Calculated properties

With r2SCANh, we obtain for PbMg23N16 (P1) a cell volume per atom of 13 Å³ per atom.

Calculations on magnesium tungsten oxide (Mg3WO6) (R-3, No. 148) with DFT-HSE06 yield a cell volume per atom of 11 Å³ per atom.

Calculations on barium bismuth oxide (Ba10Bi4O3) (I4/mmm, No. 139) with r2SCAN+rVV10 yield a cell volume per atom of 34 Å³ per atom.

With DFT-r2SCAN, we obtain for titanium nitride (Ti4N5) (C2/m, No. 12) a cell volume per atom of 10 Å³ per atom.

With DFT-r2SCAN, we obtain for lutetium monogermanide (Cmcm, No. 63) a cell volume per atom of 21 Å³ per atom.

With r2SCAN+rVV10, we obtain for CsBa4Sn4 (Pmmn) a cell volume per atom of 45 Å³ per atom.

With DFT-r2SCAN, we obtain for Ag2Te3O8 (P21/c, No. 14) a cell volume per atom of 15 Å³ per atom.

With DFT-r2SCAN, we obtain for Zr2CN (R-3m, No. 166) a cell volume per atom of 13 Å³ per atom.

With DFT-r2SCAN, we obtain for Mg2RhBeB5 (Pbam) a cell volume per atom of 10 Å³ per atom.

Calculations on cadmium zinc chloride (Cd3Zn7Cl16) (P21/m, No. 11) with r2SCAN+rVV10 yield a cell volume per atom of 24 Å³ per atom.

With DFT-r2SCAN, we obtain for L10 NiPt (P4/mmm) a cell volume per atom of 13 Å³ per atom.

With r2SCAN+rVV10, we obtain for the Ta-Pt-In-Ga compound Ta4Pt4In3Ga (P-43m, No. 215) a cell volume per atom of 19 Å³ per atom.

Calculations on potassium magnesium beryllium phosphide (KMg2Be5P5) (P63/mmc, No. 194) with r2SCAN+rVV10 yield a cell volume per atom of 16 Å³ per atom.

Calculations on bismuth palladium sulfide (Bi2Pd3S6) (P-3m1, No. 164) with rev-vdW-DF2 yield a cell volume per atom of 21 Å³ per atom.

Calculations on Ba4ZrSe6 (R-3c) with DFT-r2SCAN yield a cell volume per atom of 32 Å³ per atom.

With DFT-PBEsol, we obtain for potassium hafnium titanium nitride (KHf2TiN4) (Pm, No. 6) a cell volume per atom of 12 Å³ per atom.